Calculations on W<sub>2</sub>O<sub>5</sub> (C2/c) with r²SCAN+U yield a calculated smallest valence-to-conduction band separation at the same k-point of 0.97 eV.

With r2SCAN, we obtain for Y<sub>2</sub>Mg<sub>4</sub>C<sub>3</sub>Se (P-3m1) a crystal density of 3.77 g/cc, an E<sub>hull</sub> (compound itself excluded from the hull) of 314 meV atom⁻¹ and an E<sub>coh</sub> per atom of 4.30 eV/atom.

With r2SCAN, we obtain for KBa<sub>11</sub>Ti<sub>9</sub>V<sub>3</sub>N<sub>24</sub> (Cmm2) a bulk elastic modulus of 107 GPa.

Calculations on Co2C (Pnnm) with r²SCAN+DMFT at 600 K with a fixed double counting, paramagnetic yield an E<sub>g</sub> (DMFT, paramagnetic) of 0.0 eV, a maximum DMFT instantaneous local moment √⟨m_z²⟩ of 1.43 Bohr magnetons and a largest long-time local moment (z component, paramagnetic DMFT) of 0.20 Bohr magnetons.

Calculations on MnCrVO<sub>6</sub> (Pc) with r²SCAN+U yield a cell volume per atom of 9.7 Å³/atom.

Calculations on Fe<sub>2</sub>Al (P-3m1) with PBEsol yield a cell volume per atom of 11.8 Å³/atom.

With r2SCAN, we obtain for Mn<sub>3</sub>Ni<sub>4</sub>Ge (P4/mmm) a shear modulus of 77 GPa and an elastic modulus of 200 GPa.

Calculations on Gd<sub>2</sub>W<sub>2</sub>O<sub>9</sub> (P2<sub>1</sub>/c) with r2SCAN yield a stabilisation energy of spiral magnetic order with respect to the lowest-energy collinear order of 0.0 meV per magnetic atom, an angle away from parallel or antiparallel alignment for the spiral's nearest rotating spins of 0.00 ° and a twist rate of the spin spiral of 0 ° per nm.

With r2SCAN, we obtain for ScRu<sub>3</sub>Ge (P4/nmm) a crystal density of 8.92 g/cc, an E<sub>hull</sub> (compound itself excluded from the hull) of 110 meV atom⁻¹, an E<sub>coh</sub> per atom of 5.76 eV/atom and a density of states at the Fermi energy of 0.67 per eV per atom.

With the RPA on a reaction (on r²SCAN's orbitals), we obtain for Ca<sub>2</sub>RuH<sub>6</sub> (Fm-3m) (reaction: release_Ru) an energy to give off solid Ru by the RPA of 1.8 eV per Ru atom.

With r2SCAN, we obtain for ZnTa2O5 (Pmmm) a cell volume per atom of 14.2 Å³/atom.

Calculations on FeAl (Imma) with revTPSS yield a crystal density of 5.58 g/cc and a density of states at the Fermi energy of 0.49 per eV per atom. Experiment gives FeAl (Pm-3m) a density of 5.56 g/cm³.